{"compound": "In₃N₆Sc₂Y", "space_group": "P4mm", "system": "neutral missing scandium atom (V_Sc) (site 1 of 2), 48-atom supercell", "method": "r²SCAN", "remark": "doubtful: the moment doesn't fit the electron count, so bands are partly filled on this k-mesh", "net spin moment of the cell [μB]": 2.556, "largest spin moment on one atom [μB]": 0.526}
{"compound": "scheelite-type SrMoO4", "space_group": "I41/a", "system": "Cu substituting for Mo, 1 in 4", "method": "r²SCAN", "net spin moment of the cell [μB]": 5, "largest spin moment on one atom [μB]": 0.973}
{"compound": "AgSe₃SrY", "space_group": "C2/m", "system": "neutral selenium-on-silver antisite (Se_Ag), 36-atom supercell", "method": "rMS-RPBEl", "net spin moment of the cell [μB]": 0.999, "largest spin moment on one atom [μB]": 0.223}
{"compound": "tetragonal hafnium dioxide", "system": "hafnium-site vanadium, with 6.25% vanadium", "method": "vdW-DF-cx", "net spin moment of the cell [μB]": 1, "largest spin moment on one atom [μB]": 0.910}
{"compound": "Ge₂N₄Sn", "space_group": "I-42d", "system": "tin-site indium (In_Sn), site fraction 1/4", "method": "mBEEF", "net spin moment of the cell [μB]": 1, "largest spin moment on one atom [μB]": 0.081}
{"compound": "Lu₂NbO₈Ta", "space_group": "P2", "system": "lutetium-site zirconium (Zr_Lu) (site 2 of 2), site fraction 1/4", "method": "r²SCAN", "net spin moment of the cell [μB]": 1, "largest spin moment on one atom [μB]": 0.202}
{"compound": "BaFe₂O₆Sr", "space_group": "P4/mmm", "system": "neutral missing barium atom (V_Ba), 40-atom supercell", "method": "MS-B86bl", "remark": "doubtful", "net spin moment of the cell [μB]": 30.48}
{"compound": "FrLuO₂", "space_group": "P6₃/mmc", "system": "neutral missing lutetium atom (V_Lu), 32-atom supercell", "method": "rMS-RPBEl", "remark": "doubtful: the cell's symmetry or starting geometry may have kept it from a lower structure", "net spin moment of the cell [μB]": 3, "largest spin moment on one atom [μB]": 0.402}
{"compound": "Ge₂Si", "space_group": "P31m", "system": "neutral missing silicon atom (V_Si), 36-atom supercell", "method": "B3PW91", "remark": "doubtful", "net spin moment of the cell [μB]": 2}
{"compound": "magnesium orthovanadate", "space_group": "Cmce", "system": "oxygen-site phosphorus (P_O) (site 1 of 3), site fraction 1/16", "method": "rMGGAC", "net spin moment of the cell [μB]": 1, "largest spin moment on one atom [μB]": 0.377}
{"compound": "AlAs₇Ga₇Sb", "space_group": "R3m", "system": "neutral missing gallium atom (V_Ga) (site 4 of 7), 48-atom supercell", "method": "LDA", "remark": "doubtful", "net spin moment of the cell [μB]": 0.180, "largest spin moment on one atom [μB]": 0.037}
{"compound": "Rb2Mn3S4", "space_group": "Ibam", "system": "neutral Mn vacancy (site 2 of 2), 36-atom cell", "method": "GGA-PBEsol", "remark": "not the ground state; doubtful: it relaxed to a cell whose proportions differ from the given one's by over 8%", "net spin moment of the cell [μB]": 53, "largest spin moment on one atom [μB]": 4.129}
{"compound": "Al4Sb3P", "space_group": "P-43m", "system": "neutral Al vacancy, 32-atom cell", "method": "GGA-PBEsol", "remark": "doubtful: the moment doesn't fit the electron count, so bands are partly filled on this k-mesh", "net spin moment of the cell [μB]": 0.610, "largest spin moment on one atom [μB]": 0.051}
{"compound": "CoIrPt", "space_group": "I4mm", "system": "iridium-site nickel (Ni_Ir), site fraction 1/18", "method": "r²SCAN", "remark": "doubtful", "net spin moment of the cell [μB]": 0.521}
{"compound": "MgZnSe2", "space_group": "P3m1", "system": "Sb substituting for Se (site 6 of 6), 5.56% Sb", "method": "r²SCAN", "net spin moment of the cell [μB]": 1, "largest spin moment on one atom [μB]": 0.286}
{"compound": "Cu₅Ti", "space_group": "F-43m", "system": "titanium-site manganese (Mn_Ti), site fraction 1/4", "method": "r²SCAN", "remark": "doubtful", "net spin moment of the cell [μB]": 3.856}